According to r2SCAN meta-GGA, SmCoO3 (Pnma) has an E<sub>f</sub> of -2.56 eV atom⁻¹.
At the r2SCAN meta-GGA level, CdCaSi (P6<sub>3</sub>/mmc, #194) shows an E<sub>f</sub> of -0.41 eV atom⁻¹.
According to r2SCAN meta-GGA, CaRhSi (P213) has an E<sub>f</sub> of -0.78 eV atom⁻¹.
At the GGA-PBE level, AgPtSrBa (Pmmn, #59) shows an E<sub>f</sub> of -0.55 eV atom⁻¹.
At the r²SCAN+rVV10 level, Sn<sub>2</sub>Cs<sub>2</sub>Se<sub>3</sub> (I2<sub>1</sub>3, #199) shows an E<sub>f</sub> of -0.86 eV atom⁻¹.
At the rev-vdW-DF2 level, Al<sub>3</sub>TlP<sub>2</sub>S<sub>2</sub> (P3m1, #156) shows an E<sub>f</sub> of -0.69 eV atom⁻¹.
According to r²SCAN+rVV10, Au<sub>2</sub>MgI<sub>4</sub> (I4<sub>1</sub>/a, #88) has an E<sub>f</sub> of -0.48 eV atom⁻¹.
According to r2SCAN meta-GGA, thallous phosphate (P6<sub>3</sub>, #173) has an E<sub>f</sub> of -1.68 eV atom⁻¹.